DFT results

Compound & Theory & Remark & Result \\
\hline
P63/mmc MoS2(0001) on Pnma Sr2Sn(101) & r²SCAN+rVV10 & - & interface separation energy 0.911 J m⁻²; minimum interfacial distance 2.91 Å; interfacial dipole 1.83 eV \\
F-43m InP (100)/I-4 Hg2GeSe4 (001) & r²SCAN+rVV10 & - & interface separation energy 1.09 J m⁻²; minimum interfacial distance 2.41 Å; interfacial dipole 0.354 eV \\
Pnma BaSi2O5(100) on P-3m1 MgAl2C2(0001) & r²SCAN+rVV10 & - & interface separation energy 0.365 J m⁻²; minimum interfacial distance 1.93 Å; interfacial dipole -3.18 eV \\
P4/mmm Ba2Nb5O9 (001)/P-3m1 Ti2O (0001), coincidence cell 2 & r²SCAN+rVV10 & - & interface separation energy 2.75 J m⁻²; minimum interfacial distance 2.02 Å; ΔΦ (Ba2Nb5O9 relative to Ti2O) -1.43 eV \\
P21/m ZrS3(001) on P21/c TaON(100) & r²SCAN+rVV10 & - & interface separation energy 0.302 J m⁻²; minimum interfacial distance 2.95 Å; interfacial dipole -0.190 eV \\
Fm-3m TbTe (100)/P-4m2 AlGaAs2 (100) [zincblende (110)] & r²SCAN+rVV10 & this method failed a lab check: work of separation & interface separation energy 0.894 J m⁻² \\
Fm-3m PtIn2 (110)/Im-3m W (110), coincidence cell 2 & r²SCAN+rVV10 & - & interface separation energy 3.75 J m⁻²; minimum interfacial distance 2.69 Å; ΔΦ (PtIn2 relative to W) -0.496 eV \\
P63/mmc MoSe2 (0001)/R-3m Sb2Te3 (0001) & r²SCAN+rVV10 & - & interface separation energy 0.281 J m⁻²; minimum interfacial distance 3.62 Å; interfacial dipole 0.0362 eV \\